DFT results

N20 Zr19 (space group I4/m) / DFT (r2SCAN) / shear modulus of elasticity 158 GPa / tensile modulus 392 GPa
Ba3 O12 Sr1 Th4 (space group R3c) / DFT (r2SCAN) / shear modulus of elasticity 49 GPa / tensile modulus 128 GPa
HfZr2Ni2 (space group Pnnm) / DFT (r2SCAN) / shear modulus of elasticity 36 GPa / tensile modulus 99 GPa
CsBa7Sc4Nb4O24 (space group P-43m) / DFT (r2SCAN) / shear modulus of elasticity 93 GPa / tensile modulus 232 GPa
La3 Si4 Sr1 (space group Imm2) / r²SCAN+rVV10 / shear modulus of elasticity 44 GPa / tensile modulus 108 GPa
LuMg2 (space group Fd-3m) / DFT (r2SCAN) / shear modulus of elasticity 28 GPa / tensile modulus 70 GPa
GeNb2S4 (space group Pmma) / r²SCAN+rVV10 / shear modulus of elasticity 58 GPa / tensile modulus 142 GPa
K4Sn3GeO6 (space group R3) / r²SCAN+rVV10 / shear modulus of elasticity 21 GPa / tensile modulus 51 GPa
Al2 As3 Ga1 Ge1 Si1 (space group R3m) / DFT (r2SCAN) / shear modulus of elasticity 49 GPa / tensile modulus 121 GPa
Mg1 Pd2 Sb1 (space group I4/mmm) / DFT (r2SCAN) / shear modulus of elasticity 30 GPa / tensile modulus 84 GPa
α-germanium monosulfide / r²SCAN+D4 / shear modulus of elasticity 25 GPa / tensile modulus 58 GPa
Cu2 Mg1 Si1 Te4 (space group I-42m) / r²SCAN+rVV10 / shear modulus of elasticity 22 GPa / tensile modulus 59 GPa
H4 Hg1 Rb2 (space group P2_1/m) / DFT (r2SCAN) / shear modulus of elasticity 4 GPa / tensile modulus 11 GPa
B4 Cl1 Sc3 (space group P-6m2) / DFT (r2SCAN) / shear modulus of elasticity 131 GPa / tensile modulus 299 GPa
Ba2NbAs3 (space group Pnma) / r²SCAN+rVV10 / shear modulus of elasticity 22 GPa / tensile modulus 57 GPa
In1 Li2 (space group P-3m1) / DFT (r2SCAN) / shear modulus of elasticity 26 GPa / tensile modulus 61 GPa
Mo3OsPt2 (space group Pmma) / DFT (PBEsol) / shear modulus of elasticity 174 GPa / tensile modulus 442 GPa
Br9 Hg3 Ir1 (space group P-3) / r²SCAN+rVV10 / shear modulus of elasticity 7 GPa / tensile modulus 19 GPa
C19 Sc12 V8 (space group R-3m) / DFT-LDA / shear modulus of elasticity 141 GPa / tensile modulus 345 GPa
C3 Ta2 Zr1 (space group C2/m) / DFT (PBEsol) / shear modulus of elasticity 218 GPa / tensile modulus 530 GPa
Cu6 Li1 O8 (space group Fm-3m) / DFT (r2SCAN) / shear modulus of elasticity 38 GPa / tensile modulus 105 GPa
As1 Ba1 Cu4 S2 (space group P4/mmm) / DFT (r2SCAN) / shear modulus of elasticity 34 GPa / tensile modulus 89 GPa
Cd1 O4 Si1 Zn1 (space group Pnma) / DFT (r2SCAN) / shear modulus of elasticity 46 GPa / tensile modulus 123 GPa
Hg5 Li10 Pb1 Sn4 Te20 (space group I-4) / r²SCAN+rVV10 / shear modulus of elasticity 11 GPa / tensile modulus 28 GPa